{"formula": "In3Ir2RhMg3", "sg": "P-62m, no. 189", "xc": "DFT-r2SCAN", "cell volume per atom [Å³/atom]": 17.7}
{"formula": "Pt6ZnSn", "sg": "P4/mmm", "xc": "DFT-r2SCAN", "elastic tensor component C11 [GPa]": 305, "elastic tensor component C12 [GPa]": 192, "elastic tensor component C13 [GPa]": 189, "elastic tensor component C33 [GPa]": 297, "elastic tensor component C44 [GPa]": 87.6, "elastic tensor component C66 [GPa]": 90.4}
{"formula": "Sn4AuPd3Ca2", "sg": "P-4m2, no. 115", "xc": "DFT-r2SCAN", "g(E_F) [per eV per atom]": 0.40}
{"formula": "Zn3Ta4", "sg": "P6/mmm, no. 191", "xc": "DFT-r2SCAN", "small-sphere absorption in water over the 400–700 nm range [μm²/μm³]": 14, "small-sphere absorption in water over the 700–1350 nm range [μm²/μm³]": 4.3}
{"formula": "CuV6O15", "sg": "P-1", "xc": "r²SCAN+U", "mean atoms-in-molecules (AIM) basin volume for Cu [Å³]": 12.6, "mean atoms-in-molecules (AIM) basin volume for V [Å³]": 6.8, "mean atoms-in-molecules (AIM) basin volume for O [Å³]": 13.7}
{"formula": "SnAg2La2", "sg": "Immm, no. 71", "xc": "DFT-r2SCAN", "formation energy from the elements [eV per atom]": -0.49}
{"formula": "TaHfB3", "sg": "Cmcm, no. 63", "xc": "DFT-r2SCAN", "cell volume per atom [Å³/atom]": 10.4}
{"formula": "Al7Ni4Ca3", "sg": "C2/m, no. 12", "xc": "DFT-r2SCAN", "product of resistivity and electron mean free path along the least favourable axis [×10⁻¹⁶ Ω m²]": 41.9}
{"formula": "Pr4K2O2Cl9", "sg": "P21/m, no. 11", "xc": "r²SCAN+rVV10", "conduction-band density-of-states effective mass [m₀]": 5.1, "effective density of states for electrons at T = 300 K [cm⁻³]": 2.9e+20, "energy difference from the first conduction band to the next with the same spin [eV]": 0.00, "spin splitting between the conduction band edges [eV]": 0.00, "hole mass [m₀]": 7.5, "m_dh* [m₀]": 3.2}
{"formula": "GaCaSr2", "sg": "P4/mmm, no. 123", "xc": "DFT-r2SCAN", "cell volume per atom [Å³/atom]": 38.8}
{"formula": "Cr3O6H", "sg": "Cm, no. 8", "xc": "r²SCAN+U", "nearest-neighbour bond length d(O–H) [Å]": 0.97, "nearest-neighbour bond length d(Cr–O) [Å]": 1.85}
{"formula": "Sn4Cu3CaO12", "sg": "Im-3, no. 204", "xc": "DFT-r2SCAN", "Pugh's ductility index (B/G)": 2.11, "longitudinal sound velocity v_L [km/s]": 7.05, "speed of sound (transverse waves) [km/s]": 3.80, "average sound velocity [km/s]": 4.24, "Debye characteristic temperature [K]": 564, "κ_min [W m⁻¹ K⁻¹]": 1.6}